1. orthorhombic La₂CoO₄: r2SCAN+U shifted to the HSE06 gap energy at which direct absorption first reaches 1 per micrometre 3.62 eV, computed E_onset − Eg 0.31 eV, energy at which direct absorption first reaches 10 per micrometre 4.82 eV, optical absorption coefficient for vertical transitions at a wavelength of 589 nm 0.00 per μm, limiting efficiency of a 0.5-micrometre-thick solar cell based on the direct absorption spectrum 0.7 %